First-principles data

1. gaseous CaBr2⁺, doublet, cation of: calcium dibromide: ωB97X-D3(BJ) net Hirshfeld charge on the Ca atom 1.09 e, net charge on each Br atom from Hirshfeld population analysis -0.04 e, Hirshfeld ρs(Ca) 0.01, Hirshfeld spin density on each bromine atom 0.49
2. gaseous CaO, name: calcium monoxide: ωB97X-D3(BJ) net Hirshfeld charge on the Ca atom 0.78 e, net Hirshfeld charge on the O atom -0.78 e